Simulation summary

Formula, Space group, Case, Method, Remark, Result
diamond cubic Si, Fd-3m, "interstitial Mo, neutral, 1e20 defects/cm³", HSE06 (partly with r2SCAN force constants) + T-matrix and Boltzmann transport, "the same calculation in r2SCAN missed its lab check; from a small supercell, whose images affect the defect strongly", lattice thermal conductivity at room temperature with defect scattering from force-constant changes only (defect mass neglected) 110 W/m·K
ZnInGaO4, R3m, "Fe on In's site, ordered model, neutral, 5 unpaired electrons, averaged over directions", r2SCAN + T-matrix and Boltzmann transport, "this method missed its lab check; leaves out scattering by the defect's spin or reorientation; the real, disordered material conducts heat much less well", "k_L (300 K, defect conc. 1e17 cm⁻³) 24.8 W/m·K; lattice thermal conductivity (LTC) with 1 × 10^18 defects/cm^3 at room temperature 24.7 W/m·K; phonon thermal conductivity at room temperature and a defect density of 1 × 10¹⁹ cm⁻³ 24.6 W/m·K; lattice thermal conductivity at room temperature for a defect concentration of 1 × 10²⁰ cm⁻³ 23.5 W/m·K; lattice thermal conductivity at room temperature for a defect concentration of 1 × 10²¹ cm⁻³ 18.2 W/m·K"
4H-SiC, -, "titanium substitutional on carbon (Ti_C), 4H polytype, hexagonal C site, charge state +2, Ti relaxed off-center, resembling a vacancy-interstitial pair, free-carrier scattering neglected, defect concentration 1×10²⁰ cm⁻³, directionally averaged", PBEsol (partly with r2SCAN force constants) + T-matrix and Boltzmann transport, "the same calculation in r2SCAN missed its lab check on dopants that give free carriers; the defect's scattering is probably a little low; from a small supercell, whose images affect the defect strongly", lattice thermal conductivity at room temperature with defect scattering from force-constant changes only 159 W/m·K
rutile SnO2, P42/mnm, "Zr on Sn's site, neutral, 1e20 defects/cm³, averaged over directions", PBEsol (partly with r2SCAN force constants) + T-matrix and Boltzmann transport, the same calculation in r2SCAN missed its lab check, lattice thermal conductivity at room temperature with a boundary scattering length of 20 nm 10.4 W/m·K; lattice thermal conductivity at room temperature with a boundary scattering length of 100 nm 19.1 W/m·K; lattice thermal conductivity at room temperature with a boundary scattering length of 1000 nm 29.1 W/m·K
wurtzite AlN, P63mc, "P on Al's site, charge -2, P relaxed off the site, no free-carrier scattering, 1e20 defects/cm³, averaged over directions", PBEsol (partly with r2SCAN force constants) + T-matrix and Boltzmann transport, the same calculation in r2SCAN missed its lab check on dopants that give free carriers, LTC at room temperature with the defect modelled solely by its mass difference ΔM 307 W/m·K
α-Ga₂O₃, R3̄c, "hafnium substitutional on gallium (Hf_Ga), defect charge +1, conc. 1E20 cm-3, w/o free-carrier scattering, directional avg.", PBEsol (partly with r2SCAN force constants) + T-matrix and Boltzmann transport, the same calculation in r2SCAN missed its lab check on dopants that give free carriers; the defect's scattering is probably a little low, lattice thermal conductivity at room temperature with defect scattering from force-constant changes only 14.5 W/m·K
C, Fd-3m, "Ni on C's site, charge -1, 3 unpaired electrons, no free-carrier scattering", HSE06 (partly with r2SCAN force constants) + T-matrix and Boltzmann transport, "the same calculation in r2SCAN missed its lab check on dopants that give free carriers; leaves out scattering by the defect's spin or reorientation; rough, as it's largely extrapolated to long waves; from a small supercell, whose images affect the defect strongly", lattice thermal conductivity at room temperature for a defect concentration of 1 × 10²¹ cm⁻³ 208 W/m·K
wurtzite BeO, P6₃mc, "arsenic substitutional on oxygen (As_O), -1 charge state, excluding phonon scattering by free carriers, isotropic average", HSE06 (partly with r2SCAN force constants) + T-matrix and Boltzmann transport, the same calculation in r2SCAN missed its lab check on dopants that give free carriers; the defect's scattering is probably a little low; the change in the bonds probably reaches beyond the atoms calculated, "k_L (300 K, defect conc. 1e17 cm⁻³) 381 W/m·K; lattice thermal conductivity (LTC) with 1 × 10^18 defects/cm^3 at room temperature 372 W/m·K; phonon thermal conductivity at room temperature and a defect density of 1 × 10¹⁹ cm⁻³ 309 W/m·K; lattice thermal conductivity at room temperature for a defect concentration of 1 × 10²⁰ cm⁻³ 140 W/m·K; lattice thermal conductivity at room temperature for a defect concentration of 1 × 10²¹ cm⁻³ 38.0 W/m·K"
monoclinic HfO₂, P2₁/c, "fluorine substitutional on oxygen (F_O), threefold-coordinated O site, -1 charge state, free-carrier scattering neglected, defect concentration 1×10²⁰ cm⁻³, directionally averaged", HSE06 (partly with r2SCAN force constants) + T-matrix and Boltzmann transport, the same calculation in r2SCAN missed its lab check on dopants that give free carriers; the defect's scattering is probably a little low; the change in the bonds probably reaches beyond the atoms calculated; the host's anharmonic force constants fit less well than usual, lattice thermal conductivity at room temperature with a boundary scattering length of 20 nm 4.84 W/m·K; lattice thermal conductivity at room temperature with a boundary scattering length of 100 nm 7.38 W/m·K; lattice thermal conductivity at room temperature with a boundary scattering length of 1000 nm 10.3 W/m·K
alpha-Al2O3, R-3c, "P on Al's site, neutral, 1e20 defects/cm³, averaged over directions", r2SCAN + T-matrix and Boltzmann transport, this method missed its lab check, lattice thermal conductivity at room temperature with a boundary scattering length of 20 nm 11.0 W/m·K; lattice thermal conductivity at room temperature with a boundary scattering length of 100 nm 17.7 W/m·K; lattice thermal conductivity at room temperature with a boundary scattering length of 1000 nm 26.2 W/m·K
Ge, -, "platinum at a substitutional site (Pt_Ge), neutral charge state, defect density 1×10²⁰ cm⁻³", r2SCAN + T-matrix and Boltzmann transport, "this method missed its lab check; rough, as its electronic state depends on the k-points", LTC at room temperature with the defect modelled solely by its mass difference ΔM 39.8 W/m·K; lattice thermal conductivity at room temperature with defect scattering from force-constant changes only 20.8 W/m·K
MgO, -, "boron interstitial defect (Bᵢ), charge state +3, free-carrier scattering neglected", PBEsol (partly with r2SCAN force constants) + T-matrix and Boltzmann transport, the same calculation in r2SCAN missed its lab check on dopants that give free carriers; the defect's scattering is probably a little low, "k_L (300 K, defect conc. 1e17 cm⁻³) 54.2 W/m·K; lattice thermal conductivity (LTC) with 1 × 10^18 defects/cm^3 at room temperature 53.8 W/m·K; phonon thermal conductivity at room temperature and a defect density of 1 × 10¹⁹ cm⁻³ 50.7 W/m·K; lattice thermal conductivity at room temperature for a defect concentration of 1 × 10²⁰ cm⁻³ 35.2 W/m·K; lattice thermal conductivity at room temperature for a defect concentration of 1 × 10²¹ cm⁻³ 15.7 W/m·K"
cubic BAs, F-43m, "P on B's site, charge +1, 1 unpaired electron, no free-carrier scattering, 1e20 defects/cm³", r2SCAN + T-matrix and Boltzmann transport, "this method missed its lab check on dopants that give free carriers; leaves out scattering by the defect's spin or reorientation; rough, as its electronic state depends on the k-points", lattice thermal conductivity at room temperature with a boundary scattering length of 20 nm 17.8 W/m·K; lattice thermal conductivity at room temperature with a boundary scattering length of 100 nm 43.4 W/m·K; lattice thermal conductivity at room temperature with a boundary scattering length of 1000 nm 73.5 W/m·K
InN, -, "germanium substitutional on indium (Ge_In), defect charge +1, conc. 1E20 cm-3, w/o free-carrier scattering, directional avg.", r2SCAN + T-matrix and Boltzmann transport, this method missed its lab check on dopants that give free carriers; the defect's scattering is probably a little low, lattice thermal conductivity at room temperature with a boundary scattering length of 20 nm 10.1 W/m·K; lattice thermal conductivity at room temperature with a boundary scattering length of 100 nm 22.5 W/m·K; lattice thermal conductivity at room temperature with a boundary scattering length of 1000 nm 43.7 W/m·K
c-BN, -, "magnesium substitutional on boron (Mg_B), charge state +1, 2 unpaired electrons, free-carrier scattering neglected, defect concentration 1 × 10²⁰ cm⁻³", HSE06 (partly with r2SCAN force constants) + T-matrix and Boltzmann transport, "the same calculation in r2SCAN missed its lab check on dopants that give free carriers; the defect's scattering is probably a little low; leaves out scattering by the defect's spin or reorientation; rough, as its spin state depends on the k-points", lattice thermal conductivity at room temperature with defect scattering from force-constant changes only 399 W/m·K
zinc-blende GaAs, F-43m, "Zn on Ga's site, charge -1, no free-carrier scattering, 1e20 defects/cm³", HSE06 (partly with r2SCAN force constants) + T-matrix and Boltzmann transport, the same calculation in r2SCAN missed its lab check on dopants that give free carriers; the defect's scattering is probably a little low; the change in the bonds probably reaches beyond the atoms calculated, lattice thermal conductivity at room temperature with defect scattering from force-constant changes only 40.1 W/m·K